LAK on r2SCAN geometries run on low-density a-InGaZnO4 model with ρ = 5.53 g·cm⁻³, Zn atom (bonded to 4 O; 2.66 Å from the defect) at interstitial H (charge -1; as H on metal; nearest metals In at 1.7 Å, Zn at 2.7 Å, In at 2.7 Å, Zn at 3.9 Å and Ga at 3.9 Å) (remark: such values missed their lab check; a learned potential made the glass; usually not the lowest form at this charge; includes a lasting rearrangement of the glass) finished: nuclear quadrupole coupling constant C_Q of ⁶⁷Zn = 33.5 MHz
LAK on r2SCAN geometries run on non-crystalline In–Ga–Zn oxide with [In]:[Ga]:[Zn] = 1:1:2, Zn atom (bonded to 4 O at 1.93 to 2.04 Å) (the lower in coupling of 2 such), sample 4, generated by quenching, no defect introduced (remark: such values missed their lab check; a learned potential made the glass) finished: nuclear quadrupole coupling constant C_Q of ⁶⁷Zn = -15.0 MHz